We ran G0W0@ωB97X-D3(BJ)//ωB97X-D3(BJ) on gaseous S(NEt2)2 (name: bis(diethylamido)sulfur) (remark: not checked against measurements) and found that its binding energy of occupied level 24, counted from the highest, with levels of like energy grouped is 27.7 eV and its binding energy of occupied level 25, counted from the highest, with levels of like energy grouped is 28.8 eV.
We ran G0W0@ωB97X-D3(BJ)//ωB97X-D3(BJ) on gaseous PhPO3H2 (name: phenylphosphonic acid) (remark: not checked against measurements) and found that its binding energy of occupied level 24, counted from the highest, with levels of like energy grouped is 33.6 eV.